Q: What does HSE06 give for Li7AmO6 (R3)?
A: The calculated least direct gap is 2.98 eV.